Computed values

LC-ωPBE gives cubic Cd1 Cl6 Cs2 Sr1 (Fm-3m) a computed smallest direct gap of 11.27 eV.

PBEsol gives orthorhombic Ag1 Cu3 Ni1 (Imm2) a density of states within about 0.2 eV of the Fermi level of 0.459 states/eV per atom, a shear modulus (Hill average) of 48.17 GPa, a Young's modulus (Hill average) of 131.5 GPa, a Poisson's ratio (Hill average) of 0.365, a longitudinal speed of sound in a polycrystal of 4.833 km/s and a transverse speed of sound in a polycrystal of 2.227 km/s.

AM05 predicts that cubic As1 Ni1 Sc1 (F-43m) has a computed band gap of 0.52 eV.

r²SCAN+D3(BJ) predicts that ScSiTe3 (P-31m) has a volume of 30.5 Å³/atom.

vdW-DF predicts that tetragonal Ag1 Cu1 Zr1 (P4/nmm) has a computed band gap of 0.00 eV.

r2SCAN predicts that BeZnSeTe (Pmm2) (+1.2% uniaxial strain along [001]) has a longest distance from Te to its first shell of neighbours of 2.600 Å and a mean transverse strain of -0.389 %.

MACE-MPA-0 (machine-learned potential) predicts that rhombohedral ordered In0.75Al0.25P0.25As0.75 (R3m) (under uniaxial strain of +3% in the [1-100] direction) has a lowest optical phonon at the zone centre (negative if imaginary) of 37.00 cm⁻¹.

PBEsol predicts that rhombohedral Fe1 Mn3 Ti2 (R-3m) (same cell size and shape as Sc2Mn3Fe) (remark: without LO-TO splitting) has a highest zone-center phonon frequency of 333 cm-1.